First-principles data

Formula & Space group & System & Theory & Result \\
\hline
wurtzite Al0.75Sc0.25N with Hf on 4.17% of the cation sites and C on 4.17% of the anion sites & - & stress-free, one quasi-random Al34Sc12Hf2C2N46 cell & r2SCAN+rVV10 & mean Bader charge of Hf 2.23 e \\
polar orthorhombic (Pca21) HfO2 with Mg on 6.25% of the cation sites and compensating vacancies on 3.12% of the O sites & - & (111) film at 0% biaxial strain, one quasi-random Hf30Mg2O62 cell & r2SCAN+rVV10 & mean Bader charge of Hf 2.73 e \\
zinc blende ZnO with Hf on 4.17% of the cation sites and compensating vacancies on 4.17% of the cation sites & - & stress-free, one quasi-random Zn44Hf2O48 cell & r2SCAN+rVV10 & mean Bader charge of Hf 2.62 e; mean Bader charge of Zn 1.28 e; mean Bader charge of O -1.28 e \\
HfB2 & P6/mmm & - & r2SCAN & mean Bader charge of Hf 1.64 e; mean Bader charge of B -0.82 e \\
AFE Pbca HfO2 containing substitutional N (3.12% of anion sites) and compensating O vacancies (1.56% of O sites) & - & clamped to the polar phase's (001) plane at 0% biaxial strain, in its own lowest orientation, Hf32O61N2 cell & r2SCAN+rVV10 & mean Bader charge of Hf 2.72 e; mean Bader charge of O -1.37 e; mean Bader charge of N -1.73 e \\